DFT results

compound, space group, functional, result
KGaPH, P3m1, DFT (r2SCAN), C11 110 GPa; C12 27.9 GPa; C13 20.2 GPa; C33 44.2 GPa; C44 25.8 GPa; C14 -14.2 GPa
Mg3Pt4Ga, I4/mmm, DFT (r2SCAN), interband part of Im ε(ω) at a photon energy of 3 eV 13; interband part of Im ε(ω) at a photon energy of 5 eV 6.1
C10H14CuN2O6Se, P-1, r2SCAN+rVV10, m*_DOS (electrons) 22 mₑ; 300 K effective density of conduction-band states N_C 2.6e+21 cm^-3; energy offset of the next same-spin conduction band 0.12 eV; hole DOS effective mass 19 mₑ; effective density of states at the valence band edge at 300 K 2.1e+21 cm^-3; splitting between the top valence band and the next same-spin band 0.26 eV
C8H12BClN4Se2Zn, P-1, r2SCAN+rVV10, effective electron mass at 17° to the [1−10] direction 1.2 mₑ; effective electron mass at 13° to the [110] direction 2.0 mₑ; electron effective mass at 7° from the normal to the ab plane 9.9 mₑ
LaCmZr2O7, Imma, DFT (r2SCAN), m*_DOS (electrons) 0.77 mₑ; 300 K effective density of conduction-band states N_C 1.7e+19 cm^-3; energy offset of the next same-spin conduction band 0.60 eV; hole eff. mass 7.7 mₑ; hole DOS effective mass 14 mₑ; effective density of states at the valence band edge at 300 K 1.2e+21 cm^-3
Y7RuBr12, R-3, r2SCAN+rVV10, ρλ product along the least favorable axis 256 ×10⁻¹⁶ Ω m²; current spin polarization -100 %
Cu2Mg(PO4)2, P1, r2SCAN+U, shortest P–O bond length 1.51 Å; shortest Cu–O bond length 1.91 Å; shortest Mg–O bond length 1.99 Å
BaSr2O3, Immm, DFT (r2SCAN), absolute value of the nuclear quadrupole coupling constant of strontium 17.5 MHz; max. NQR freq. (Sr) 2.71 MHz
CrSnMoO6, P42nm, r2SCAN+U, electric field gradient V_zz at Mo 9.71 ×10²¹ V/m²; asymmetry parameter η of the Mo EFG tensor 0.80; absolute value of the nuclear quadrupole coupling constant of molybdenum 5.17 MHz; max. NQR freq. (Mo) 1.41 MHz
YPSe4, P21/c, r2SCAN+rVV10, electric field gradient V_zz at Y -2.91 ×10²¹ V/m²; asymmetry parameter η of the Y EFG tensor 0.36; electric field gradient V_zz at P -1.41 ×10²¹ V/m²; asymmetry parameter η of the P EFG tensor 0.82
Ti4Fe3Co, Pmmm, DFT (r2SCAN), lightness in the CIE L*a*b* color space 78; a* (CIELAB colour) 2; yellowness (b*) 0.00; C* (CIELAB color) 2
TaNb2C2, Immm, DFT (r2SCAN), R at λ = 450 nm 50 %; R at λ = 550 nm 51 %; R at λ = 633 nm 52 %; R at λ = 650 nm 52 %
C13H13FO4, P21, r2SCAN+rVV10, mean C Bader volume 8.7 Å^3; mean H Bader volume 6.2 Å^3; mean O Bader volume 13.5 Å^3; mean F Bader volume 15.8 Å^3
MgCoSi2O6 orthopyroxene, -, r2SCAN+U, electric field gradient V_zz at Mg -0.54 ×10²¹ V/m²; asymmetry parameter η of the Mg EFG tensor 0.88; absolute value of the nuclear quadrupole coupling constant of magnesium 2.60 MHz; max. NQR freq. (Mg) 0.701 MHz; electric field gradient V_zz at Co 8.96 ×10²¹ V/m²; asymmetry parameter η of the Co EFG tensor 0.23
C9H11AlO2Se, P-1, r2SCAN+rVV10, bandgap pressure coefficient α_P -188 meV/GPa; calculated band gap volume deformation potential 1.86 eV; calculated change in the smallest direct energy gap per unit volumetric strain 1.40 eV; bulk modulus 9.9 GPa
LiTl2SbSe4, I-4, r2SCAN+rVV10 shifted to the HSE06 gap, n(0) 2.77; high-frequency dielectric constant 7.69; optical constant n at 589 nm 3.45; Δn (long-wavelength limit) 0.238; 589 nm birefringence 0.496; direct absorption onset at α = 1 μm⁻¹ 1.98 eV
SrAuZn3, I4mm, DFT (r2SCAN), interband part of Im ε(ω) at a photon energy of 3 eV 5.2; interband part of Im ε(ω) at a photon energy of 5 eV 4.5
Sc4PdGa3, P4/mmm, DFT (r2SCAN), real part of the dielectric function at 633 nm -1.1; imaginary relative permittivity (2nk) at 633 nm 22
C14H14N2O6Sn, C2/c, r2SCAN+rVV10, mean N Bader volume 13.5 Å^3; mean H Bader volume 5.7 Å^3; mean Sn Bader volume 14.3 Å^3; mean C Bader volume 9.3 Å^3; mean O Bader volume 16.9 Å^3
Na3MoO4F, Pnma, DFT (r2SCAN), 4d-projected electron count per Mo site in the occupied bands 3.5; band center ε_4d − E_VBM of occupied Mo states -3.11 eV; 2p-projected electron count per O site in the occupied bands 4.9; band center ε_2p − E_VBM of occupied O states -1.37 eV; 2p-projected electron count per F site in the occupied bands 5.8; band center ε_2p − E_VBM of occupied F states -0.90 eV
Ca3Rh2(SeO3)6, R-3c, DFT (r2SCAN), electron band mass 4.20 mₑ
Ba5Gd8Zn4O21, I4/m, DFT (r2SCAN), 5p-projected electron count per Ba site in the occupied bands 5.9; band center ε_5p − E_VBM of occupied Ba states -11.27 eV; 5d-projected electron count per Gd site in the occupied bands 1.3; band center ε_5d − E_VBM of occupied Gd states -2.68 eV; 4f-projected electron count per Gd site in the occupied bands 7.1; band center ε_4f − E_VBM of occupied Gd states -2.51 eV
LaAu2InAl, P4/nmm, DFT (r2SCAN), hyperbolic spectral bandwidth Δ(ħω) 0.00 eV; average interband ε₂ between 800 and 2500 nm 26
ZrRhCu, Imm2, DFT (r2SCAN), lightness in the CIE L*a*b* color space 72; a* (CIELAB colour) 2; yellowness (b*) -5; C* (CIELAB color) 5
Dion–Jacobson CsBiNb2O7, -, DFT (r2SCAN), electron band mass 0.90 mₑ
Rb2Pd3Se4, Fmmm, r2SCAN+rVV10 shifted to the HSE06 gap, "calculated optical absorption onset relative to E_g 0.26 eV; direct absorption onset at α = 10 μm⁻¹ 2.20 eV; α_direct at λ = 589 nm 2.8 per μm; ideal solar cell efficiency η (thickness L = 0.5 μm, direct absorption) 21.6 %"
hexagonal Laves phase ZrV2, -, DFT (r2SCAN), lightness in the CIE L*a*b* color space 83; a* (CIELAB colour) 1; yellowness (b*) 3; C* (CIELAB color) 3
Zr3Ni2CuAl3, P-62m, DFT (r2SCAN), real part of the dielectric function at 633 nm 2.2; imaginary relative permittivity (2nk) at 633 nm 30
NiRhGaAl, Pmmm, DFT (r2SCAN), 400–700 nm absorption cross section per volume of a sphere in water in the small-particle limit 20 μm²/μm³; 700–1350 nm absorption cross section per volume of a sphere in water in the small-particle limit 7.4 μm²/μm³
Ag2PdSn, F-43m, DFT (r2SCAN), interband part of Im ε(ω) at a photon energy of 0.5 eV 82; interband part of Im ε(ω) at a photon energy of 0.75 eV 21; interband part of Im ε(ω) at a photon energy of 1 eV 8.0; interband part of Im ε(ω) at a photon energy of 1.25 eV 4.3; interband part of Im ε(ω) at a photon energy of 1.5 eV 2.7; interband part of Im ε(ω) at a photon energy of 2 eV 1.3
Gd3BiRh4O14, R-3m, DFT (r2SCAN), volume 12.1 A^3/atom
TlMg2InCl6, C2/c, r2SCAN+rVV10, 6s-projected electron count per Tl site in the occupied bands 2.0; band center ε_6s − E_VBM of occupied Tl states -3.68 eV; 6p-projected electron count per Tl site in the occupied bands 0.8; 5s-projected electron count per In site in the occupied bands 1.9; band center ε_5s − E_VBM of occupied In states -1.86 eV; 5p-projected electron count per In site in the occupied bands 0.8